With hybrid DFT (HSE06), we obtain for TiVO2 (P-6) a largest atomic moment of 1.70 μB and a magnetisation of 0.28 T.